Simulation summary

With ωB97M-V//ωB97X-D3(BJ), we obtain for the gas-phase dissociation YH(OiPr)2⁻ → Y(OiPr)2⁻ + H (remark: not checked against measurements) a dissociation energy at 0 K of 2.67 eV.

Calculations on the gas-phase dissociation Co(tBu-dad)2⁺ → Co(tBu-dad) + tBu-dad⁺ (tBu-dad: 1,4-di-tert-butyl-1,4-diazabutadiene) with ωB97M-V//ωB97X-D3(BJ) (remark: not checked against measurements; spin-contaminated; a ground state's spin is unsure) yield a dissociation energy at 0 K of 6.34 eV.